First-principles data

HISS predicts that H_i near the a-ZrO2/a-Al2O3 interface (0.6 Å into the amorphous Al2O3 from interface 1, bonded to 1 O at charge +1, bonded to 1 Al + 1 Zr at charge -1) (remark: one site in one model; the same calculation in HSE06 missed its lab check) has a transition level above valence band of amorphous ZrO2 (+1/-1) of 4.38 eV.